1. MgNiAsCl [P6̄m2]: SCAN (remark: doubtful) maximum local spin moment 1.206 μB
2. Ce₂TaPO₈ [Cm]: GGA-PBE maximum local spin moment 0.885 μB